Compound, Symmetry, Case, measured, Theory, Result
Ba2CoS6U, #225, -, -, DFT (PBEsol), elastic stiffness c44 30.31 GPa; max. atomic spin moment ms 0.612 μ_B; Poisson's ratio (Voigt–Reuss–Hill average) 0.357; vL (polycrystal) 4.489 km s⁻¹; shear sound speed (polycrystalline) 2.116 km s⁻¹; Debye characteristic temperature from elastic data 253.7 K
In3Mn2, #83, using the Ti2In3 cell parameters, -, MACE-MPA-0 (machine-learned potential), elastic stiffness c44 16.51 GPa; Poisson's ratio (Voigt–Reuss–Hill average) 0.354; vL (polycrystal) 3.172 km s⁻¹; shear sound speed (polycrystalline) 1.507 km s⁻¹; Debye characteristic temperature from elastic data 186.2 K
KRbSeZn, #216, -, -, AM05+U, elastic stiffness c44 11.01 GPa; Poisson's ratio (Voigt–Reuss–Hill average) 0.257; vL (polycrystal) 2.821 km s⁻¹; shear sound speed (polycrystalline) 1.612 km s⁻¹; Debye characteristic temperature from elastic data 166.9 K
Cu7Ni5, #156, -, -, EAM (force field), elastic stiffness c44 46.10 GPa; Poisson's ratio (Voigt–Reuss–Hill average) 0.329; vL (polycrystal) 5.135 km s⁻¹; shear sound speed (polycrystalline) 2.595 km s⁻¹; Debye characteristic temperature from elastic data 383.2 K
PdRhTaZn, #119, -, -, PET-OMat-S (machine-learned potential), elastic stiffness c44 88.65 GPa; Poisson's ratio (Voigt–Reuss–Hill average) 0.340
Ir3RuS8, #148, -, -, SevenNet-0 (machine-learned potential), elastic stiffness c44 18.71 GPa; Poisson's ratio (Voigt–Reuss–Hill average) 0.428; vL (polycrystal) 4.475 km s⁻¹; shear sound speed (polycrystalline) 1.584 km s⁻¹; Debye characteristic temperature from elastic data 214.6 K
rocksalt AlP, #225, -, AlP (F-43m): Debye temperature = 687 K (300 K), r2SCAN meta-GGA, elastic stiffness c44 48.79 GPa; Poisson's ratio (Voigt–Reuss–Hill average) 0.285; vL (polycrystal) 7.845 km s⁻¹; shear sound speed (polycrystalline) 4.305 km s⁻¹; Debye characteristic temperature from elastic data 566.8 K
Pd3V2Zn, #123, -, -, PET-OMat-S (machine-learned potential), elastic stiffness c44 93.66 GPa; Poisson's ratio (Voigt–Reuss–Hill average) 0.305; vL (polycrystal) 5.390 km s⁻¹; shear sound speed (polycrystalline) 2.853 km s⁻¹; Debye characteristic temperature from elastic data 391.2 K